## Cu<sub>2</sub>HgSiSTe<sub>3</sub> (Cm, #8), Ga atom occupying a Hg lattice site, substitution level 1/4
HSE results
remark: doubtful: it includes the strain energy of another functional's geometry
substitution energy: 0.41 eV

## BaSrCu (P1), Au substituting for Cu (site 2 of 2), 1 in 12
r²SCAN results
substitution energy: -1.47 eV

## (100) SnSe<sub>3</sub> surface (P2<sub>1</sub>/m, #11), 11.2 Å slab
GGA-PBEsol results
surface energy: 0.19 J/m²

## Ba3Au4Cu2 (C2/m)
GGA-PBEsol results
density of states within about 0.4 eV of the Fermi level: 0.412 states/eV per atom

## VMo<sub>2</sub>NbSe<sub>8</sub> (P-6m2, #187)
r2SCAN+D3(BJ) results
lattice constant a: 3.354 Å
lattice constant c: 25.61 Å

## (111) Ni<sub>2</sub>As surface (Fm-3m, #225), 6.2 Å slab
DFT-LDA results
remark: doubtful: it includes the strain energy of another functional's geometry
surface energy: 0.62 J/m²

## (11-20) CsClF<sub>6</sub> surface (R-3m, #166), 14.3 Å slab
r²SCAN results
ionization potential: 7.97 eV

## YTi<sub>2</sub>Rh<sub>2</sub> (I4/mmm, #139)
optB86b-vdW results
density of states within about 0.2 eV of the Fermi level: 1.000 states/eV per atom

## SnInO<sub>4</sub> (I-4m2, #119), Ga atom occupying a Sn lattice site, substitution level 1/5
r²SCAN results
density of states within about 0.4 eV of the Fermi level: 1.044 states/eV per atom

## MgHgZnS<sub>3</sub> (P3m1, #156), Sb atom occupying a Hg lattice site (site 2 of 2), substitution level 1/6
GGA-PBEsol results
remark: doubtful: the moment doesn't fit the electron count, so bands are partly filled on this k-mesh
net spin moment of the cell: 0.765 μB
largest spin moment on one atom: 0.059 μB

## Hf4N5 (I4/m), neutral Hf vacancy, 36-atom cell
GGA-PBEsol results
density of states within about 0.4 eV of the Fermi level: 0.009 states/eV per atom

## CuGe<sub>2</sub>P<sub>3</sub> (Cc, #9)
TASK results
theoretical widest gap near the Fermi level: 0.556 eV
theoretical gap between filled and empty levels: 0.556 eV
experimental value: CuGe2P3 (phase not stated): band gap = 0.9 eV (298 K)

## Ti<sub>3</sub>GaC (Cmmm, #65), neutral Ga vacancy, 30-atom simulation cell, with respect to the elemental phases
AM05 results
remark: doubtful: it includes the strain energy of another functional's geometry
formation energy: 3.90 eV

## (10-10) SrAu<sub>2</sub>AgZn<sub>2</sub> surface (P-3m1, #164), 11.6 Å slab
GGA-PBEsol results
remark: doubtful
density of states within about 0.2 eV of the Fermi level: 0.407 states/eV per atom

## Ru<sub>2</sub>Cu<sub>7</sub>Al<sub>3</sub> (P3m1, #156), neutral Cu vacancy (next to 4 Al, 7 Cu and 3 Ru), 36 atoms/cell
r²SCAN results
density of states within about 0.4 eV of the Fermi level: 0.471 states/eV per atom

## Na<sub>2</sub>AgBi<sub>3</sub>ZrS<sub>8</sub> (C2/m, #12)
B1WC results
remark: doubtful: it includes the strain energy of another functional's geometry
energy of mixing from Ag3Bi3ZrS8 and Na3Bi3ZrS8 in the R-3m structure: 5.996 meV/atom

## PtPb3Bi (P42/mnm), neutral Pb vacancy (4-fold site), 40-atom cell, from the pure elements
PET-OMAD-S (machine-learned potential) results
formation energy: 1.08 eV

## CaC<sub>2</sub>N<sub>2</sub>S<sub>2</sub> (C2/c, #15), Y atom occupying a Ca lattice site, 12.5% Y substitution
DFT-LDA results
remark: doubtful
net spin moment of the cell: 0.250 μB
largest spin moment on one atom: 0.112 μB

## (100) Zr<sub>2</sub>IrZn surface (P2<sub>1</sub>/m, #11), 10.1 Å slab
SG4 results
remark: doubtful: it includes the strain energy of another functional's geometry
surface energy: 1.73 J/m²

## VGaO2 (R-3m)
PET-MAD-S 1.6 (machine-learned potential) results
lowest optical phonon at the zone centre (negative if imaginary): 124.2 cm⁻¹

## NiAs-type PtSn (P6<sub>3</sub>/mmc, #194), Cu atom occupying a Sn lattice site, substitution level 1/16
PET-OMat-S (machine-learned potential) results
substitution energy: 1.38 eV

## (11-20) In<sub>5</sub>N<sub>2</sub>As<sub>2</sub>Sb surface (R3m, #160), 6.0 Å slab
HSE results
electron affinity: 4.39 eV

## cubic perovskite BaNbO<sub>3</sub> (Pm-3m, #221), Ge atom occupying a Nb lattice site, substitution level 1/8
MACE-MPA-0 (machine-learned potential) results
substitution energy: 3.13 eV

## (010) Cu<sub>2</sub>HgIn<sub>2</sub>S<sub>5</sub> surface (Cm, #8), 5.9 Å slab
HSE results
electron affinity: 4.64 eV